{"formula": "Al3BP3As", "sg": "Pmm2, #25", "xc": "PBEsol", "remark": "without LO-TO splitting", "highest phonon wavenumber at q = 0 (without LO–TO splitting) [cm-1]": 621}
{"formula": "Zn4S2SeTe", "sg": "I-4, #82", "case": "neutral S antisite on the Se site, pure-element reservoirs, 32-atom supercell", "xc": "PBEsol", "energy of formation [eV]": -0.21}
{"formula": "Mg4Mn3CdS4Te4", "sg": "Cm", "xc": "SevenNet-0 (machine-learned potential)", "Hill-averaged shear modulus GH [GPa]": 11.36, "VRH-averaged elastic modulus E [GPa]": 31.35, "maximum phonon frequency at Γ (simulation cell) [cm-1]": 315.6, "energy of mixing ΔE_mix (reference states: MgCdSTe and MgMnSTe, both in space group Pmc21) [meV per atom]": -1.64, "ν_VRH": 0.380, "polycrystalline longitudinal sound velocity [km s⁻¹]": 3.947}
{"formula": "CaPbSn2O6", "sg": "P4/mmm", "xc": "SCAN", "calculated bandgap energy [eV]": 2.26}
{"formula": "CsCl-type ruthenium monosilicide", "sg": "Pm-3m, #221", "case": "Zn atom occupying a Ru lattice site, 1 of 16 replaced", "xc": "r2SCAN+SOC", "electronic density of states near the Fermi level (within about 0.4 eV) [states/eV per atom]": 0.201}
{"formula": "MgYAl", "sg": "P31m", "case": "Ga substituting for Al (next to 3 Mg and 6 Y), 1 in 9", "xc": "r²SCAN", "electronic density of states near the Fermi level (within about 0.4 eV) [states/eV per atom]": 0.319}
{"formula": "Ni2In3", "sg": "P-3m1", "case": "Ta substituting for Ni, 1 in 12", "xc": "HSE06", "electronic density of states near the Fermi level (within about 0.4 eV) [states/eV per atom]": 0.290}
{"formula": "AgCuSn", "sg": "F-43m, #216", "xc": "PBEsol", "remark": "without LO-TO splitting", "highest phonon wavenumber at q = 0 (without LO–TO splitting) [cm-1]": 189}
{"formula": "Sc6Au5Ag", "case": "(010) film, about 7 Å thick ({110} on the underlying cubic axes), with Cu for the outermost Au", "xc": "mBEEF", "remark": "doubtful", "electronic density of states near the Fermi level (within about 0.2 eV) [states/eV per atom]": 0.911}
{"formula": "WMo3Se8", "sg": "Imm2, #44", "case": "neutral W antisite on the Mo site (site 1 of 2), supercell size: 24 atoms", "xc": "DD-r2SCANH", "calculated largest eigenvalue gap in the neighborhood of the Fermi level [eV]": 1.384, "calculated E_gap (HOMO-LUMO) [eV]": 1.384}
{"formula": "ScRhNiSi3", "sg": "C2/m, #12", "case": "Sn atom occupying a Si lattice site (3-fold site), 1 of 24 replaced", "xc": "HSE06", "energy of substitution [eV]": 0.87}
{"formula": "NbNi2Te2Se", "sg": "P-1, #2", "case": "neutral Ni antisite on the Se site, pure-element reservoirs, 36-atom supercell", "xc": "HSE06", "remark": "doubtful: it includes the strain energy of another functional's geometry", "energy of formation [eV]": 3.20}